Calculated properties

[DFT (r2SCAN)] tetragonal ZrOS [P4/nmm]: harmonic mean of the directional hole effective masses = 0.498 m0
[DFT (PBEsol)] CdMnS2 [P3m1] (remark: doubtful: it includes the strain energy of another functional's geometry): ΔE_f = -0.49 eV/atom